First-principles data

| crystal | space group | case | theory | resistivity at 300 K [μΩ cm] |
|---|---|---|---|---|
| Nb5TaC3N3 | P3m1 | - | PBEsol | 22.5 |
| Hf4AsSnN2 | P-6m2 | - | PBEsol | 17.1 |
| Ti2GaN | R3m | on the lattice of Ti2AlN | r2SCAN | 24.4 |
| Ta2NbMoP4 | Pmm2 | - | PBEsol | 22.1 |